{"compound": "Sn2MnF11", "space_group": "C2", "method": "r2SCAN+U", "magnetisation [T]": 0.26}
{"compound": "InNi8Ca3", "space_group": "R3m", "method": "r2SCAN", "magnetisation [T]": 0.082, "spin polarisation at Fermi level [%]": -22}
{"compound": "Pu2PdBaS4", "space_group": "Cmcm", "method": "r2SCAN", "magnetisation [T]": 0.60}
{"compound": "Co6Zr3Si2", "space_group": "Im-3m", "method": "r2SCAN", "magnetisation [T]": 0.37, "spin polarisation at Fermi level [%]": -21}
{"compound": "CsTi(SO4)2", "space_group": "P-1", "method": "r2SCAN+U", "magnetisation [T]": 0.062}
{"compound": "PdRu5V4", "space_group": "P4/mmm", "method": "r2SCAN", "magnetisation [T]": 0.083, "spin polarisation at Fermi level [%]": 27}
{"compound": "ScTiAl4", "space_group": "F-43m", "method": "r2SCAN", "magnetisation [T]": 0.10, "spin polarisation at Fermi level [%]": -33}
{"compound": "TiULaO6", "space_group": "P-31c", "method": "r2SCAN+U", "magnetisation [T]": 0.088}
{"compound": "Cd2Eu2KSb3", "space_group": "Pnma", "method": "r2SCAN+rVV10", "magnetisation [T]": 0.68, "spin polarisation at Fermi level [%]": 81}
{"compound": "SnPd4Mn3", "space_group": "I4/mmm", "method": "r2SCAN", "magnetisation [T]": 0.43, "spin polarisation at Fermi level [%]": -12}
{"compound": "Pu4NaBr10", "space_group": "I4/m", "method": "r2SCAN+rVV10", "magnetisation [T]": 0.58, "spin polarisation at Fermi level [%]": 100}
{"compound": "Ga2Ni6H", "space_group": "Fm-3m", "method": "r2SCAN", "magnetisation [T]": 0.13, "spin polarisation at Fermi level [%]": -75}
{"compound": "HfCoAs2", "space_group": "P4/nmm", "method": "r2SCAN", "magnetisation [T]": 0.19, "spin polarisation at Fermi level [%]": -12}
{"compound": "FeRh4Zn2Ga", "space_group": "P4/mmm", "method": "r2SCAN", "magnetisation [T]": 0.50, "spin polarisation at Fermi level [%]": 14}
{"compound": "GaIn2Co2", "space_group": "Immm", "method": "r2SCAN", "magnetisation [T]": 0.32, "spin polarisation at Fermi level [%]": -1}
{"compound": "Pd6Fe2Nb", "space_group": "C2/m", "method": "r2SCAN", "magnetisation [T]": 0.61, "spin polarisation at Fermi level [%]": -25}
{"compound": "PuLaCs2S4", "space_group": "P2/m", "method": "r2SCAN+rVV10", "magnetisation [T]": 0.23}
{"compound": "Ba2PuTiO6", "space_group": "Fm-3m", "method": "r2SCAN+U", "magnetisation [T]": 0.32}
{"compound": "PuAgLiF6", "space_group": "P-31c", "method": "r2SCAN", "magnetisation [T]": 0.35}
{"compound": "BiMn2Se4", "space_group": "Cmcm", "method": "r2SCAN", "magnetisation [T]": 0.66, "spin polarisation at Fermi level [%]": 100}
{"compound": "PuTlGeS4", "space_group": "P-1", "method": "r2SCAN+rVV10", "magnetisation [T]": 0.33}
{"compound": "Ni2CoTe3", "space_group": "P21/m", "method": "r2SCAN+rVV10", "magnetisation [T]": 0.15, "spin polarisation at Fermi level [%]": 33}
{"compound": "MoV3Zr2", "space_group": "R-3m", "method": "r2SCAN", "magnetisation [T]": 0.038, "spin polarisation at Fermi level [%]": 2}
{"compound": "Cr2AlScS6", "space_group": "R3", "method": "r2SCAN", "magnetisation [T]": 0.39}
{"compound": "RhNi7", "space_group": "Fm-3m", "method": "r2SCAN", "magnetisation [T]": 0.82, "spin polarisation at Fermi level [%]": -74}
{"compound": "MnRb3Cl7", "space_group": "P4/mbm", "method": "r2SCAN+U+rVV10", "magnetisation [T]": 0.11}
{"compound": "CaCuHg2F8", "space_group": "P-1", "method": "r2SCAN", "magnetisation [T]": 0.071}
{"compound": "Rh3Fe2Si", "space_group": "Cmmm", "method": "r2SCAN", "magnetisation [T]": 1.21, "spin polarisation at Fermi level [%]": -51}
{"compound": "Cu3AgLi4F12", "space_group": "Im-3", "method": "r2SCAN+U", "magnetisation [T]": 0.12, "spin polarisation at Fermi level [%]": 100}
{"compound": "PuIn2O6", "space_group": "P42/mnm", "method": "r2SCAN+U", "magnetisation [T]": 0.19}
{"compound": "Ni3MgLi3O8", "space_group": "P1", "method": "r2SCAN+U", "magnetisation [T]": 0.087}
{"compound": "Ni6FeGe", "space_group": "P4/mmm", "method": "r2SCAN", "magnetisation [T]": 0.84, "spin polarisation at Fermi level [%]": -57}